crystal & symmetry & method & remark & net magnetic moment [μB/atom] \\
\hline
Ge2NbO6 & R-3m & r2SCAN & the magnetic order is undecided & 0.05 \\
KFeCrV2O9H & P21/m & r2SCAN & the magnetic order is undecided & 0.13 \\
In2Co2Si3 & R-3m & r2SCAN & the magnetic order is undecided & 0.04 \\
Rh2Ni2O5 & P1 & r²SCAN+U & - & 0.07 \\
Nd2CoMnO6 & P21/c & r²SCAN+U & 4f moments left out & 0.60 \\
CdHf2B3 & P-3m1 & r2SCAN & - & 0.00 \\
TiAl2MgO6 & Pna21 & r²SCAN+rVV10 & - & 0.00 \\
SbO2 & Cc & r2SCAN & - & 0.00 \\
Y3Gd2CaNaO5Br2Cl4 & Cm & HSE06 & - & 0.00 \\
Sr5V6O18 & Pc & r2SCAN & - & 0.00 \\
NiCo2SnO6 & Pc & r²SCAN+U+rVV10 & - & 0.20 \\
Au2O2F6 & C2221 & r²SCAN+rVV10 & the magnetic order is undecided & 0.03 \\
Mg3Ga2N4 & P42/n & r2SCAN & - & 0.00 \\
SnIn2CdSb4 & P2221 & r²SCAN+rVV10 & - & 0.00 \\
Au4Cu2O3 & P-4m2 & r2SCAN & - & 0.00 \\
SmBiO4 & P21/c & r2SCAN & 4f moments left out & 0.00 \\
IrNiMoSi2 & I4/mmm & r2SCAN & - & 0.00 \\
Ni2Au & P2/c & r2SCAN & the magnetic order is undecided & 0.49 \\
Tl2MgSnTe4 & P4/nbm & r²SCAN+rVV10 & - & 0.00 \\
ZnCd3Te4 & P-43m & r²SCAN+rVV10 & - & 0.00 \\
Al8Mn4Th & I4/mmm & r2SCAN & - & 0.00 \\
NiZnSrO3 & C2/m & r²SCAN+U & - & 0.00 \\
V3BC2 & C2 & r2SCAN & - & 0.00 \\
BaCo4Pt2 & P42/mnm & r2SCAN & - & 1.21 \\
FeMgY4 & F-43m & r2SCAN & - & 0.00 \\
theta-TaN & P-6m2 & r2SCAN & - & 0.00 \\
Al4FeMn3 & P4/mmm & r2SCAN & - & 0.07 \\
MnTa7Ti4 & P42/mmc & r2SCAN & - & 0.09 \\
CoRuO2(BO3) & P21 & r²SCAN+U & - & 0.00 \\
Ga2GeO5 & R-3m & r2SCAN & - & 0.00 \\
Hg2OS & P21/c & r²SCAN+rVV10 & - & 0.00 \\
AlFeRu2 & Fm-3m & r2SCAN & - & 0.00 \\